DFT results

crystal & space group & system & functional & remark & result \\
\hline
Ag4Al3Sr2Zn & P-4m2 & point defect Tl_Al (4-fold site), 1-in-12 replacement & vdW-DF2 & - & density of states within about 0.4 eV of the Fermi energy 0.548 states/eV per atom \\
LaS2Y & R-3m & point defect v_S^0, cell size N_atoms = 28 & DFT (PBEsol) & - & density of states within about 0.4 eV of the Fermi energy 0.504 states/eV per atom \\
B4Mn & Pnnm & - & DFT (PBEsol) & - & density of states within about 0.4 eV of the Fermi energy 0.220 states/eV per atom; spin polarization P close to the Fermi level 0.52 %; shear modulus (VRH average) 251.1 GPa; Young's modulus (Voigt–Reuss–Hill average) 583.2 GPa; largest single-site spin moment (m_max) 0.537 μB; ν_VRH 0.161 \\
rock-salt GaTe & Fm-3m & point defect S_Te, 1-in-27 replacement & hybrid DFT (HSE06) & doubtful & density of states within about 0.4 eV of the Fermi energy 0.399 states/eV per atom \\
Ir6RuV & P4/mmm & - & DFT (r2SCAN) & - & density of states within about 0.4 eV of the Fermi energy 0.870 states/eV per atom \\
Ir2PdTi3 & P4/mmm & - & hybrid DFT (HSE06) & - & density of states within about 0.4 eV of the Fermi energy 0.797 states/eV per atom \\
InSnZr & Cmcm & point defect v_Zr^0, cell size N_atoms = 36 & HSE12s & - & density of states within about 0.4 eV of the Fermi energy 0.401 states/eV per atom \\
InLa2NSr & P4/mmm & point defect La_Sr^0, cell size N_atoms = 30 & DFT (PBEsol) & - & density of states within about 0.4 eV of the Fermi energy 0.615 states/eV per atom \\